Simulation summary

compound  symmetry  system  method  remark  thermopower at 300 K for a doping level of 1e+18 cm⁻³ [μV/K]  thermopower at 300 K for a doping level of 1e+19 cm⁻³ [μV/K]  thermopower at 300 K for a doping level of 1e+20 cm⁻³ [μV/K]  thermopower at 300 K for a doping level of 1e+21 cm⁻³ [μV/K]
ZrPtGe  Pnma  conduction electrons  r2SCAN with spin–orbit coupling  The undoped crystal's own electrons and holes change the coefficient by 10 μV/K or more up to 10²⁰ per cm³ at 300 K, up to 10²⁰ at 600 K and up to 10²¹ at 900 K, and the second set's often at heavier doping and lower temperature too. Those values hang on the overlap, and on giving electrons and holes the same relaxation time. HSE06 gives these bands no gap  -27  -29  -40  -27
NaCl-type RbH  -  conduction electrons  r2SCAN with spin–orbit coupling  -  -524  -327  -146  -39